At the hybrid DFT (HSE06) level, near-interfacial V_O in an amorphous Al2O3/SiO2 bilayer, both layers amorphous (6.1 Å into the amorphous SiO2 from interface 1, total charge 0, reaction: among the atoms of Si-Si + H2, a step that breaks H-H and forms Si-H and Si-H) (remark: one path at one site in one model; a more direct path may be much lower; may include a change elsewhere in the stack; not checked against measurements) shows a transition-state energy relative to the isolated neutral site and gas-phase H2 of 1.03 eV.
According to r²SCAN+rVV10, an O vacancy near the interface of amorphous HfO2 on amorphous InGa3Zn2O8 (0.7 Å into the amorphous InGa3Zn2O8 from interface 1, total charge 0, reaction: the O vacancy + H2 → 2 H on its cations) (remark: one path at one site in one model; an end point may not be fully relaxed; more than one step, with one saddle converged; not checked against measurements) has a transition-state energy relative to the isolated neutral site and gas-phase H2 of 1.59 eV.
At the DFT (r2SCAN) level, an unbroken, regular Si-O bond in the vicinity of the a-SiO2-on-a-InGaZnO4 interface (model no. 2) (0.8 Å into the amorphous SiO2 from interface 2, total charge 0, reaction: Si-O + H2 → Si-H + H-O) (remark: one path at one site in one model; more than one step, with one saddle converged; not checked against measurements) shows a transition-state energy relative to the isolated neutral site and gas-phase H2 of 1.89 eV.
According to r²SCAN+rVV10, normal Ga-O bond near the interface of a-HfO2 on a-InGaZnO4 (1.4 Å into the amorphous InGaZnO4 from interface 1, total charge 0, reaction: among the atoms of Ga-O + H2, a step that breaks Ga-H, Ga-H and O-H and forms Ga-H, Ga-H and O-H) (remark: one path at one site in one model; a more direct path may be much lower; not checked against measurements) has a transition-state energy relative to the isolated neutral site and gas-phase H2 of 1.77 eV.